Calculated properties

At the PBE0-D3(BJ) on r2SCAN+rVV10 geometries level, the reaction Si-N + CH3OH → Si-OCH3 + H-N of one molecule with one Si-N bond in Si$_{2}$N$_{2}$O (amorphous) (one scissile bond (1.74 Å) chosen for a low-lying product state, attacked Si centre bound to 1 O and 3 N, leaving-group N bound to 3 Si at 115° and 121° to the scissile bond) (remark: a learned potential made the glass; the attacked bond doesn't fully break) shows a computed E$_{g}$ (Γ point, TS) of 5.17 eV and a computed supercell band gap at Γ in the product state of 5.37 eV.

According to r2SCAN, Ti substituting for Si at the coincidence interface of Si-terminated NiSi2(111) with O-terminated α-quartz SiO2(0001) (one solute atom per 0.88 nm², matched at 7:4 surface cells, rotated by 19.1°, SiO2 strained by 2.4% and 2.4%) (remark: this method missed its lab check; an idealized interface, with no sites tried inside the SiO2; the partner has distorted; the conductor would break within itself first; the bare oxygen-rich face may have a lower form) has a Rice-Wang strengthening energy per solute atom (positive = strengthening, negative = embrittling), solute remaining on the NiSi$_{2}$ surface of -0.35 eV and an areal change in work of separation caused by the solute (negative if embrittling), solute on the NiSi$_{2}$ fracture surface of -0.06 J/m^2.

According to r2SCAN+rVV10, the reaction CH3* → CH2* + H* (decomposition of an adsorbed fragment; the group's H moves to a surface Ge atom that is bonded to its site, and its C atom bonds to a surface Ge atom that is bonded to its site) at neighbouring atoms of two dimers in one row (Ge-CH3 and Ge-H) on clean Ge(001)-(2×1) apart from the reaction site (2.56 nm² simulation cell) (remark: this method missed its lab check on barriers) has a forward activation energy of 1.87 eV and an E$_{a}$,rev of 1.33 eV.

At the r2SCAN with semicore states level, an O atom (bonded to 3 In and 1 Ga at 1.94 to 2.26 Å) in amorphous In-Ga mixed oxide with a molar In-to-Ga ratio of 3:1 (no defects, quench #8) (remark: such values missed their lab check; a learned potential made the glass) shows an oxygen-17 quadrupolar coupling C_Q of 1.88 MHz.

According to RPBE, a single C adatom on Fe(100) has an adatom–Fe bond length (shortest) at the lowest-barrier diffusion transition state of 1.81 angstrom, a height above the topmost atom of the clean surface at the saddle point of the lowest-barrier hop of 0.03 angstrom, a q$_{Bader}$ at the saddle point of the easiest hop of -1.02 e and a Hirshfeld spin moment (absolute value) of the diffusing adatom at the top of the lowest hopping barrier of 0.13 Bohr magnetons.

According to transition-state theory on HSE06-D3(BJ)//r2SCAN+rVV10, the reaction O-ZnMe* + H2O → O-Zn(OH)* + CH4 (co-reactant's ligand exchange; following O-H* + ZnMe2 → O-ZnMe* + CH4; the grafted Zn is bonded to one O and one OH of the surface) on hydroxylated rutile SnO$_{2}$(110) at terminal and bridging OH coverages of 4.7 and 4.7 per nm² (1.29 nm² simulation cell) (remark: r2SCAN+rVV10 missed its lab check on barriers; sensitive to the slab's thickness) has a base-10 logarithm of the per-site rate (s⁻¹, per free site) of barrier crossing from the gas at 1 Torr and 100 °C of -2.7, a base-10 logarithm of the per-site rate (s⁻¹, per free site) of barrier crossing from the gas at 1 Torr and 200 °C of -2.0, a base-10 logarithm of the per-site rate (s⁻¹, per free site) of barrier crossing from the gas at 1 Torr and 300 °C of -1.5, a base-10 logarithm of the per-site rate (s⁻¹, per free site) of barrier crossing from the gas at 1 Torr and 400 °C of -1.2, a log10 of the rate constant in s⁻¹ from the adsorbed state at 100 °C of -1.8 and a log10 of the rate constant in s⁻¹ from the adsorbed state at 200 °C of 1.2.

At the r2SCAN+rVV10 level, the reaction Ga-O-H* + LaCp3 → Ga-O-La(C5H5)2* + CpH (next cycle's ligand exchange; following O-H* + GaMe3 → O-GaMe2* + CH4 and then O-GaMe2* + H2O → O-GaMe(OH)* + CH4 and then O-GaMe(OH)* + H2O → O-Ga(OH)2* + CH4; the grafted Ga is bonded to one O and one OH of the surface) on low-cristobalite SiO$_{2}$(101) carrying 4.9 single (Q³) SiOH groups per 100 Å² (computational cell spanning 1.63 nm^2) (remark: this method missed its lab check on barriers; the reference surface relaxed to a lower form; the starting fragment isn't quite the equation's) shows a reaction barrier with respect to the adsorbed initial state of 0.51 eV, an energy of the activated complex with the isolated reactants taken as zero of -1.01 eV, a reverse activation energy relative to the adsorbed products of 0.66 eV and an overall barrier height including desorption, max(E$_{j}$ − E$_{i}$) over all states i and later states j of 0.90 eV.

According to r2SCAN, interstitial sulfur (S$_{\mathrm{i}}$) in hexagonal tantalum(III) nitride (space group P-6m2) (most stable configuration, S on the site of a displaced N atom, 6 Ta and 4 N neighboring S, host N left off lattice positions, S from H$_{2}$S with H$_{2}$ evolution) (remark: not checked against measurements; the small cell strains the interstitial, raising its energy) has a dissolution energy neglecting zero-point vibrations of 6.97 eV and a solution energy E$_{sol}$ including zero-point energy of 6.92 eV.

According to rev-vdW-DF2, an adlayer of MeCp on Rh(100) (1.82 nm² cell) (remark: not checked against measurements; a forced packing, past saturation) has an adlayer formation energy per adsorbate at 3.3/nm², with gaseous CH$_{4}$ and H$_{2}$ as reference states of 4.52 eV.

According to rev-vdW-DF2, the reaction PtF6(g) + 3 HCOOH(g) → Pt(s) + 3 CO2(g) + 6 HF(g) (remark: this method missed its lab check, putting depositions too far uphill) has a ΔE$_{elec}$ of reaction of -8.53 eV, a ΔG at 200 °C with each gas at 1 bar of -11.80 eV, a ΔG at 300 °C with each gas at 1 bar of -12.44 eV and a ΔG at 400 °C with each gas at 1 bar of -13.08 eV.

According to HSE06 ΔSCF, an In atom (bonded to 4 O at 2.04 to 2.32 Å and 1 Zn at 2.95 Å; 2.0 Å from the defect's centre; 7.0 Å into the amorphous In3GaZn2O8 from the interface) at an O vacancy (charge 0; 5.2 Å into the amorphous In3GaZn2O8 from the interface) in a stack of all-amorphous Al$_{2}$O$_{3}$-on-In$_{3}$GaZn$_{2}$O$_{8}$ stack (remark: atoms' shifts narrowly missed their lab check; one small model of the interface) has an In 3d CLS vs. the same atom with the defect absent of -0.26 eV.

According to a mean-field microkinetic model on r2SCAN+rVV10//rev-vdW-DF2 (worse than guessing on published processes), thermal ALD of TiSi2 on Si/Ti-terminated C54-TiSi2(131) (axes a < b < c) from Ti(CH3)2Cp2, then SiCl4, then H2 (doses: 10 Pa for 2 s then 100 Pa for 10 s then 100 Pa for 10 s, with 5 s purges) (remark: this model missed its lab check; the model has no sink for the precursor's carbon, so any that stays limits growth; no growth of TiSi2, with solid SiC favoured; that may be false, as this functional puts deposition too far uphill; not yet steady) has a net growth per cycle (GPC) of Si at 300 °C of 0.017 atoms/nm² and a net growth per cycle (GPC) of Ti at 300 °C of 0.0089 atoms/nm².

According to ωB97M-V/SMD//B3LYP-D4, the rupture of the Si–Si bond in Si(SiH$_{3}$)$_{2}$F-SiH$_{3}$ (a cluster representing silicon) on acid hydrolysis with H$_{3}$O⁺ in aqueous medium (3 additional explicit H₂O, etchant at 1 mol L⁻¹, associative reaction path) (remark: this method missed its lab check; probably too high, as the hydronium must stay beside the bond) has an in vacuo electronic energy contribution to the free energy of activation at 25 °C of 270.7 kJ/mol, a ΔΔG‡_solv (continuum model, 25 °C) of -177.0 kJ/mol, a zero-point correction to the Gibbs free energy barrier at 25 °C of 10.6 kJ/mol, a thermal enthalpy part of the Gibbs energy barrier at 25 °C of -7.0 kJ/mol and a contribution of the entropy of activation to ΔG‡ at 25 °C (−TΔS‡) of 69.1 kJ/mol.

According to LAK on r2SCAN geometries, an O atom (of a hydroxyl; neighbours Ga at 1.84 Å (which has 4 O), Ga at 1.93 Å (5 O); H at 1.008 Å; 1.01 Å from the defect) at interstitial H (charge +1; as a hydroxyl; nearest metals Ga at 2.3 Å, Ga at 2.5 Å, Ga at 2.5 Å, Ga at 2.7 Å and Zn at 2.8 Å) in amorphous Ga-Zn oxide (Ga:Zn = 2:1) (remark: such values missed their lab check; a learned potential made the glass; includes a lasting rearrangement of the glass) has an oxygen-17 quadrupolar coupling C_Q of 6.10 MHz and an EFG asymmetry parameter η of 0.52.

According to r2SCAN+rVV10, Ho-doped monoclinic Hf$_{0.5}$Zr$_{0.5}$O$_{2}$ (P21/c) with Ho on 12.5% of cation sites and charge-compensating vacancies on 3.12% of O sites (stress-free, Hf$_{14}$Zr$_{14}$Ho$_{4}$O$_{62}$ SQS supercell, one configuration) has an average low-frequency dielectric constant at constant strain of 18.1, a minimum principal value of the static relative permittivity tensor at fixed strain of 15.6, a middle principal static relative permittivity at fixed strain of 18.6 and a greatest principal value of the static relative permittivity tensor at zero strain change of 20.2.

According to PBE0-D3(BJ)//ωB97X-D3(BJ), the gas-phase reaction SiBr$_{2}$(OCH$_{3}$)$_{2}$ + CH$_{3}$OH → SiBr(OCH$_{3}$)$_{3}$ + HBr has a ΔH of reaction at 298 K of -21.9 kJ/mol.